When cubic KNa (Pm$\bar{3}$m, #221) is calculated with revPBE+D3 (remark: doubtful), the alloy formation energy referenced to the Im$\bar{3}$m phases of potassium and sodium is 23.98 meV per atom.